Computed values

deposition of TiSi₂(s) from TiI₄(g) and 4 SiH₃Cl(g), releasing 2 SiCl₂(g), 6 H₂(g) and 2 I2(g)
functional: CCSD(T) with measured sublimation enthalpies and rev-vdW-DF2's formation energy of the solid
reaction enthalpy at 298 K: 5.11 eV

overall reaction MoCl₅(g) + (5/3) Al(CH₃)₃(g) → Mo(s) + (5/3) AlCl₃(g) + (5/2) C₂H₆(g)
functional: ωB97M-V with measured sublimation enthalpies
remark: this method missed its lab check
reaction enthalpy at 298 K: -7.43 eV